Calculated properties

Task: estimate the BEEF-vdW result for niobium(II) sulfide in P-6m2 (+2% biaxial strain parallel to (10-10), zero out-of-plane strain).
Answer: electronic DOS in a window of about ±0.2 eV centered on the Fermi energy 0.699 states/eV per atom, mean magnitude of the group velocity on the Fermi surface 5.229 10⁵ m/s, E_strained − E_unstrained 15.40 meV atom⁻¹ and ⟨σ_∥⟩ (tension positive) 7.724 GPa

Q: What does AM05 give for NbW2ZrC4 in C2/m?
A: The electronic DOS in a window of about ±0.2 eV centered on the Fermi energy is 0.269 states/eV per atom.

Q: What does DFT (PBEsol) give for MoWAl6 in C2/m (remark: doubtful)?
A: The electronic DOS in a window of about ±0.2 eV centered on the Fermi energy is 0.503 states/eV per atom.

Q: What does rev-vdW-DF2 give for Ta3TiC2Pb2 in P3m1 (using the Ta3TiC2Ge2 cell parameters)?
A: The electronic DOS in a window of about ±0.2 eV centered on the Fermi energy is 0.368 states/eV per atom.

Task: estimate the r2SCAN meta-GGA result for AlPt2Pd4La2 in C2/m (+1.2% uniaxial deformation along [001]).
Answer: electronic DOS in a window of about ±0.2 eV centered on the Fermi energy 0.354 states/eV per atom, E_strained − E_unstrained 0.861 meV atom⁻¹ and uniaxial stress (tension positive) 1.229 GPa

Task: estimate the DFT-LDA result for indium monobismuthide in P-6m2 (-2% uniaxial deformation along [0001]) (remark: doubtful: the k-mesh, or the interpolation on it, may be too coarse).
Answer: electronic DOS in a window of about ±0.2 eV centered on the Fermi energy 0.559 states/eV per atom

Task: estimate the rMS-RPBEl result for Cr5V3 in P4/mmm (+2% biaxial strain parallel to (110)).
Answer: electronic DOS in a window of about ±0.2 eV centered on the Fermi energy 0.625 states/eV per atom

Q: What does r2SCAN meta-GGA give for BiTi2Sc2Sb in I4mm?
A: The electronic DOS in a window of about ±0.2 eV centered on the Fermi energy is 1.095 states/eV per atom, the G_Hill is 48.06 GPa, the E_VRH is 122.6 GPa, the C11 is 129.4 GPa, the C12 is 70.19 GPa and the C13 is 63.19 GPa.

Task: estimate the DFT-LDA result for Sc4GaC2Bi in P-6m2 (on the lattice of Sc4GaC2Sb).
Answer: electronic DOS in a window of about ±0.2 eV centered on the Fermi energy 0.372 states/eV per atom

Q: What does HSEsol give for 6R-tantalum(IV) selenide (-0.5% biaxial strain parallel to (0001))?
A: The electronic DOS in a window of about ±0.2 eV centered on the Fermi energy is 0.481 states/eV per atom.

Task: estimate the N12 result for In4CuNi5 in P4/mmm.
Answer: electronic DOS in a window of about ±0.2 eV centered on the Fermi energy 0.463 states/eV per atom

Q: What does LAK give for NiCoAs in P4/nmm?
A: The electronic DOS in a window of about ±0.2 eV centered on the Fermi energy is 0.312 states/eV per atom.

Q: What does r2SCAN+rVV10 give for Y2PdMn3Ga4 in P-4m2?
A: The electronic DOS in a window of about ±0.2 eV centered on the Fermi energy is 0.533 states/eV per atom, the spin polarization P close to the Fermi level is -3.60 % and the maximum spin magnetic moment on a single atom is 4.010 μ_B.

Q: What does LAK give for Nb3Co2PtSi3 in P3m1?
A: The electronic DOS in a window of about ±0.2 eV centered on the Fermi energy is 0.291 states/eV per atom, the spin polarization P close to the Fermi level is 90.98 % and the maximum spin magnetic moment on a single atom is 1.263 μ_B.

Task: estimate the r2SCAN meta-GGA result for Al6NiTi in C2/m (pressurized to 2.5 GPa).
Answer: electronic DOS in a window of about ±0.2 eV centered on the Fermi energy 0.371 states/eV per atom

Task: estimate the TM result for Ni2PtCoSi5 in Imm2 (+1.5% biaxial strain parallel to (001)).
Answer: electronic DOS in a window of about ±0.2 eV centered on the Fermi energy 0.397 states/eV per atom

Task: estimate the r2SCAN meta-GGA result for Co2RuMgC in P4/mmm.
Answer: electronic DOS in a window of about ±0.2 eV centered on the Fermi energy 0.587 states/eV per atom, spin polarization P close to the Fermi level -76.57 %, G_Hill 63.17 GPa, E_VRH 164.8 GPa, C11 233.6 GPa and C12 105.9 GPa

Task: estimate the r2SCAN meta-GGA result for In3Cu2Si2 in C2/m (remark: doubtful).
Answer: electronic DOS in a window of about ±0.2 eV centered on the Fermi energy 0.318 states/eV per atom

Q: What does WC give for CuAl2-type iron distannide (-0.8% biaxial strain parallel to (001))?
A: The electronic DOS in a window of about ±0.2 eV centered on the Fermi energy is 0.525 states/eV per atom, the spin polarization P close to the Fermi level is -23.61 %, the maximum spin magnetic moment on a single atom is 1.604 μ_B, the E_strained − E_unstrained is 1.523 meV atom⁻¹ and the ⟨σ_∥⟩ (tension positive) is -1.674 GPa.
Experimentally, unstrained FeSn2 (C16 (CuAl2 type), I4/mcm) has an ordered moment of 1.64 μB (for Fe, 5 K).

Q: What does r2SCAN meta-GGA give for InAg6Ba2 in P-3m1?
A: The electronic DOS in a window of about ±0.2 eV centered on the Fermi energy is 0.430 states/eV per atom.

Q: What does MN15-L give for BiLa4Te3 in Cmmm?
A: The electronic DOS in a window of about ±0.2 eV centered on the Fermi energy is 0.536 states/eV per atom.

Task: estimate the GAM result for Ni2W2Si3Ge in P4mm (+1.5% shear strain between [100] and [001]).
Answer: electronic DOS in a window of about ±0.2 eV centered on the Fermi energy 0.721 states/eV per atom, E_strained − E_unstrained 0.948 meV atom⁻¹ and shearing stress (τ) 1.699 GPa

Q: What does r2SCAN meta-GGA give for AuAsSe in P21/m (at 4.5 GPa) (remark: doubtful)?
A: The electronic DOS in a window of about ±0.2 eV centered on the Fermi energy is 0.352 states/eV per atom.

Q: What does DFT (PBEsol) give for Nb3Au2 in I4/mmm?
A: The electronic DOS in a window of about ±0.2 eV centered on the Fermi energy is 0.690 states/eV per atom, the G_Hill is 66.05 GPa, the E_VRH is 178.1 GPa, the C11 is 260.1 GPa, the C12 is 173.6 GPa and the C13 is 147.9 GPa.

Q: What does DFT (PBEsol) give for Au5Zn4Pb in P4/mmm (on the lattice of Au5Zn4Ge)?
A: The electronic DOS in a window of about ±0.2 eV centered on the Fermi energy is 0.264 states/eV per atom.

Task: estimate the DFT (PBEsol) result for Pt5W in P4/mmm (remark: doubtful: the average over energy may be far from the value at the Fermi level itself, and can even change the other way).
Answer: electronic DOS in a window of about ±0.2 eV centered on the Fermi energy 1.196 states/eV per atom

Q: What does M11-L give for Ag3Pt in Pm-3m (pressurized to 12 GPa) (remark: doubtful: the k-mesh, or the interpolation on it, may be too coarse)?
A: The electronic DOS in a window of about ±0.2 eV centered on the Fermi energy is 0.224 states/eV per atom and the mean magnitude of the group velocity on the Fermi surface is 10.54 10⁵ m/s.

Task: estimate the r2SCAN meta-GGA result for full-Heusler GaCo2Zr (+2% biaxial strain parallel to (001)).
Answer: electronic DOS in a window of about ±0.2 eV centered on the Fermi energy 0.401 states/eV per atom, mean magnitude of the group velocity on the Fermi surface 3.650 10⁵ m/s, spin polarization P close to the Fermi level 68.65 %, maximum spin magnetic moment on a single atom 0.831 μ_B, E_strained − E_unstrained 7.470 meV atom⁻¹ and ⟨σ_∥⟩ (tension positive) 4.825 GPa

Q: What does r2SCAN-L give for Ti3HfSi2 in Fmm2?
A: The electronic DOS in a window of about ±0.2 eV centered on the Fermi energy is 0.475 states/eV per atom.

Task: estimate the vdW-DF-cx result for PbSn3Ag4Ba2 in P-4m2.
Answer: electronic DOS in a window of about ±0.2 eV centered on the Fermi energy 0.513 states/eV per atom

Q: What does r2SCAN meta-GGA give for Fe2LaBaO5 in P4/mmm (spin polarisation off)?
A: The electronic DOS in a window of about ±0.2 eV centered on the Fermi energy is 1.189 states/eV per atom.

Q: What does r2SCAN meta-GGA give for Hf2TiWAlN5 in Imm2 (+2% uniaxial deformation along [010])?
A: The electronic DOS in a window of about ±0.2 eV centered on the Fermi energy is 0.360 states/eV per atom, the E_strained − E_unstrained is 6.263 meV atom⁻¹ and the uniaxial stress (tension positive) is 9.666 GPa.